{"formula": "intermetallic Co2PtCu4", "sg": "R3m, rhombohedral", "case": "Cu-site Ag (site 2 of 4), 6.25% Ag doping, -3.6% biaxial strain in the (0001) plane", "xc": "PBEsol", "lattice constant a [Å]": 2.485, "length of lattice vector c [Å]": 44.86, "⟨d⟩ from the doped site to its 12 NNs [Å]": 2.546, "ΔV/V (per-atom volumes) [%]": 1.014}
{"formula": "ordered Ta0.5Nb0.5C", "sg": "P4/mmm, tetragonal", "xc": "PBEsol", "lattice constant a [Å]": 3.143, "length of lattice vector c [Å]": 4.446}
{"formula": "GeSb2SeTe3", "sg": "R3m, rhombohedral", "xc": "rev-vdW-DF2", "lattice constant a [Å]": 4.222, "length of lattice vector c [Å]": 40.68, "ρ_calc [g/cc]": 6.170, "⟨dNN⟩ [Å]": 2.956, "mean spacing of neighbouring layers [Å]": 13.56}
{"formula": "In2Ga2AlAs5 (indium gallium aluminum arsenide)", "sg": "Cm, monoclinic", "xc": "PBEsol", "lattice constant a [Å]": 7.151, "b-axis length [Å]": 4.128, "length of lattice vector c [Å]": 17.05}